- Ge2MnSe4 [Cm]: r2SCAN+rVV10 bulk modulus 36 GPa
- AuLa4O18Si5 [P1]: r2SCAN bulk modulus 71 GPa